First-principles data

| Formula | Symmetry | Case | Theory | Electron affinity [eV] |
|---|---|---|---|---|
| InGaNSb | P3m1 | (11-20) surface, d_slab = 7.7 Å | RPBE+D3 | 4.2 |